- NbSnS2Se2 (space group P-3m1), +2.4% biaxial strain in the (0001) plane: rVV10 lowest optical phonon at the zone centre (negative if imaginary) 31.36 cm⁻¹
- Pb4CdS4Se (space group R3m): PBEsol volume 25 Å³ per atom